First-principles data

PBE+D3 run on rock salt lithium fluoride finished: highest phonon at Γ with LO-TO splitting = 646 cm⁻¹, LO phonon at Γ = 646 cm⁻¹; vs measured: zone-centre LO phonon = 662 cm⁻¹ (cubic)